the transition state of the gas-phase oxidative addition IrCp + H2O → IrHCp(OH), triplet path by ωB97X-D3(BJ) -> r(O–H) for the bond being broken 1.34 Å, MBO of the breaking O–H bond 0.38, d(Ir–O) of the forming bond 2.07 Å, Mayer bond order of the developing iridium–oxygen bond 0.59, d(Ir–H) of the forming bond 1.67 Å, Mayer bond order of the developing iridium–hydrogen bond 0.61